First-principles data

| formula | symmetry | system | functional | remark | result | measured |
|---|---|---|---|---|---|---|
| antiperovskite Fe3RhN | Pm-3m | +1% biaxial strain parallel to (001), zero out-of-plane strain | MACE-MPA-0 (machine-learned potential) | - | strain-induced change in total energy 2.439 meV/atom; half-trace of the in-plane stress tensor (compression negative) 3.373 GPa | - |
| HfSnGeSiO8 | P2 | - | PBEsol | - | cell length a 4.767 Å; length of lattice vector b 10.55 Å; c-axis length 4.772 Å; crystal density 7.280 g/cm^3; mean nearest-neighbour distance 1.787 Å; conventional-cell β 90.03 ° | - |
| MoN | P63mc | at 8 GPa | CHGNet 0.3.0 (machine-learned potential) | - | V/N 11.3 A^3/atom | - |
| diamond (C) | - | - | HSE06@PBE | - | calculated smallest valence-to-conduction band gap at the same k-point 6.907 eV | smallest direct gap 7.02 eV (diamond, single crystal, 295 K, reflectance) |
| CrMoN2 | P3m1 | [11-20]–[0001] shear strain: +2.25% | rSCAN | doubtful | electronic density of states near the Fermi level (within about 0.2 eV) 0.543 states/eV per atom | - |
| CdIn2 | Fm-3m | - | r2SCAN | - | calculated electronic band gap 0.00 eV | - |
| MgSnAs2 | Ima2 | - | MACE-MPA-0 (machine-learned potential) | - | heat of formation 0.12 eV atom⁻¹ | - |
| Sc2GaN3 | P-3m1 | - | PBE | - | calculated smallest valence-to-conduction band gap at the same k-point 2.000 eV | - |